Simulation summary

## Ag₂Al₇La₂Sr (C2/m, no. 12)
r2SCAN+SOC results
N(E) within ~0.4 eV of EF: 0.408 states/eV per atom

## α-O₃Ti₂, H on the O site, dopant: H, 4.17%
GFN1-xTB (tight binding) results
N(E) within ~0.4 eV of EF: 1.624 states/eV per atom